Computed values

In experiments on ZrS3 (P21/m), the density is 3.66 g/cm³ (monoclinic, 298 K).
Q: What does r2SCAN+rVV10 give for zirconium trisulfide (ZrS₃) (#11)?
A: The density is 3.72 g/cm3, the formation energy ΔEcp relative to the most competing phases is -93 meV per atom and the cohesive energy is 5.22 eV per atom.